Calculated properties

With PBEsol on rescaled r2SCAN geometries, we obtain for an unsupported nanowire of diameter 0.6 nm with its axis along [110], made of TiAl (#123) (indices of the four-atom cell, 5 atoms per repeat, as Al3Ti2) a largest atomic magnetic moment of 0.59 μB, a lowest atomic magnetic moment (negative if opposed to the largest) of -0.01 μB and a net sum of the atomic magnetic moments (per 5-atom cell) of 0.81 μB. With PBEsol on rescaled r2SCAN geometries, we obtain for an unsupported nanowire of diameter 0.75 nm with its axis along [111], made of Nb (#229) (7 atoms per unit cell) a largest atomic magnetic moment of 0.14 μB, a lowest atomic magnetic moment (negative if opposed to the largest) of -0.03 μB and a net sum of the atomic magnetic moments (per 7-atom cell) of 0.81 μB. With PBEsol on rescaled r2SCAN geometries, we obtain for an unsupported 3.05-nm-thick nanosheet with (10-10) faces, made of Ru (#194) (atomic layers: 26, termination: Ru (both surfaces), as-cut outer layer spacing: 0.78 Å) (remark: functionals differ widely on its moments) a largest atomic magnetic moment of 0.16 μB, a lowest atomic magnetic moment (negative if opposed to the largest) of 0.00 μB and a net sum of the atomic magnetic moments (per 26-atom cell) of 0.40 μB. With RPBE on rescaled PBEsol geometries, we obtain for an unsupported nanowire of diameter 1.27 nm with its axis along [2-1-10], made of Co (#194) (30 atoms per unit cell) a largest atomic magnetic moment of 1.84 μB, a lowest atomic magnetic moment (negative if opposed to the largest) of 1.62 μB and a net sum of the atomic magnetic moments (per 30-atom cell) of 51.90 μB. With r2SCAN meta-GGA, we obtain for an unsupported nanowire of diameter 1.06 nm with its axis along [100], made of Ta (#229) (16 atoms per unit cell) (remark: magnetic here, unlike the bulk, perhaps spuriously; another spin state competes) a largest atomic magnetic moment of 0.07 μB, a lowest atomic magnetic moment (negative if opposed to the largest) of 0.01 μB and a net sum of the atomic magnetic moments (per 16-atom cell) of 0.76 μB. With PBEsol on rescaled r2SCAN geometries, we obtain for an unsupported 0.38-nm-thick nanosheet with (100) faces, made of Rh (#225) (number of atomic layers N = 2) (remark: functionals differ widely on its moments) a largest atomic magnetic moment of 0.22 μB and a net sum of the atomic magnetic moments (per 2-atom cell) of 0.44 μB. Calculations on an unsupported nanowire of diameter 1.27 nm with its axis along [100], made of CoAl (#221) (32-atom Al16Co16 repeat unit) with RPBE on rescaled PBEsol geometries yield a largest atomic magnetic moment of 1.44 μB, a lowest atomic magnetic moment (negative if opposed to the largest) of -0.21 μB and a net sum of the atomic magnetic moments (per 32-atom cell) of 5.58 μB. With PBEsol on rescaled r2SCAN geometries, we obtain for an unsupported 0.43-nm-thick nanosheet with (100) faces, made of Mo3Si (#223) (3-layer slab, Mo/Si-terminated on both sides) a largest atomic magnetic moment of 0.14 μB, a lowest atomic magnetic moment (negative if opposed to the largest) of 0.00 μB and a net sum of the atomic magnetic moments (per 7-atom cell) of 0.56 μB. With r2SCAN meta-GGA, we obtain for an unsupported nanowire of diameter 0.78 nm with its axis along [110], made of Al3Sc (#221) (16-atom Al12Sc4 repeat unit) (remark: magnetic here, unlike the bulk, perhaps spuriously; functionals differ widely on its moments; its moments gain little, and may vanish with more k-points) a largest atomic magnetic moment of 0.17 μB, a lowest atomic magnetic moment (negative if opposed to the largest) of -0.01 μB and a net sum of the atomic magnetic moments (per 16-atom cell) of 0.62 μB. Calculations on an unsupported 0.65-nm-thick nanosheet with (112) faces, made of TaP (#109) (asymmetric slab of 6 atomic layers, Ta-terminated top surface) with PBEsol on rescaled r2SCAN geometries (remark: functionals differ widely on its moments) yield a largest atomic magnetic moment of 0.00 μB. Calculations on an unsupported 2.16-nm-thick nanosheet with (0001) faces, made of TaN (#187) (15 atomic planes thick, tantalum outermost on each side) with PBEsol on rescaled r2SCAN geometries (remark: functionals differ widely on its moments) yield a largest atomic magnetic moment of 0.00 μB. Calculations on an unsupported nanowire of diameter 0.98 nm with its axis along [110], made of RuAl (#221) (24-atom Al12Ru12 repeat unit) with r2SCAN meta-GGA (remark: magnetic here, unlike the bulk, perhaps spuriously) yield a largest atomic magnetic moment of 1.12 μB, a lowest atomic magnetic moment (negative if opposed to the largest) of -0.02 μB and a net sum of the atomic magnetic moments (per 24-atom cell) of 6.34 μB. With r2SCAN meta-GGA, we obtain for an unsupported nanowire of diameter 0.79 nm with its axis along [2-1-10], made of VSi2 (#180) (18-atom V6Si12 repeat unit) (remark: partly reconstructed from the ideal cut; magnetic here, unlike the bulk, perhaps spuriously; functionals differ widely on its moments) a largest atomic magnetic moment of 1.08 μB, a lowest atomic magnetic moment (negative if opposed to the largest) of -1.08 μB and a net sum of the atomic magnetic moments (per 18-atom cell) of 0.00 μB. With r2SCAN meta-GGA, we obtain for an unsupported nanowire of diameter 1.65 nm with its axis along [100], made of WSi2 (#139) (51-atom W17Si34 repeat unit) (remark: magnetic here, unlike the bulk, perhaps spuriously; functionals differ widely on its moments) a largest atomic magnetic moment of 0.47 μB, a lowest atomic magnetic moment (negative if opposed to the largest) of -0.02 μB and a net sum of the atomic magnetic moments (per 51-atom cell) of 1.30 μB. Calculations on (111) cleavage of ZrC (#225) (cleaved between atomic layers 1.36 Å apart, one surface Zr-terminated and the other C-terminated) with r2SCAN meta-GGA (remark: the electronic state may change as the cut opens; r2SCAN probably overstates the clean faces' magnetism) yield a largest atomic magnetic moment (at a rigid opening of 1.05 Å) of 0.37 μB, a largest atomic magnetic moment (at a rigid opening of 1.4 Å) of 0.58 μB, a largest atomic magnetic moment (at a rigid opening of 1.9 Å) of 0.16 μB, a largest atomic magnetic moment (at a rigid opening of 2.6 Å) of 0.91 μB, a largest atomic magnetic moment (at a rigid opening of 3.6 Å) of 0.54 μB and a largest atomic magnetic moment (rigidly separated, far apart) of 0.52 μB. Calculations on a free-standing 1.17 nm thick (001) film of TaAs (I41md) (8 atomic layers, unlike faces with the top one Ta-terminated) with PBEsol on rescaled r2SCAN geometries (remark: a lower magnetic state may have been missed) yield a largest atomic magnetic moment of 0.51 μB, a lowest atomic magnetic moment (negative if opposed to the largest) of 0.00 μB and a net sum of the atomic magnetic moments (per 8-atom cell) of 0.53 μB.